CsAuS2 [Cmcm] by DFT (LDA) => calculated bandgap 0.97 eV
argon (Ar) [#166] by HISS => calculated bandgap 11.08 eV [lab value: Ar (solid, Fm-3m): band gap = 14.17 eV (Wannier exciton series limit, exciton absorption spectra)]
SrCu [Pm-3m] by DFT (r2SCAN) => speed of sound (longitudinal, polycrystalline) 3.409 km s⁻¹, vt (polycrystal) 1.905 km s⁻¹, ΘD (elastic) 212.2 K
VFe2Pd6 [Fmmm] by DFT-PBEsol (remark: doubtful) => net magnetic moment μ 0.60 Bohr magnetons per atom
Ge1 In4 P2 Te1 [#121] by hybrid DFT (HSE06) => electron effective mass 0.05 m_0
L11 PtCu [R-3m], -1.5% uniaxial strain along [11-20] by AM05 => calculated bandgap 0.00 eV
TaCu2 [Immm] by AM05 (remark: doubtful: it includes the strain energy of another functional's geometry) => formation energy from the elements 0.14 eV atom⁻¹
W3VMn8 [P3m1], +1.2% biaxial strain in the (0001) plane by DFT-PBEsol => density of states within about 0.4 eV of the Fermi energy 1.365 states/eV per atom, strain-induced change in total energy 5.471 meV per atom, average in-plane normal stress (+ tensile, − compressive) 6.088 GPa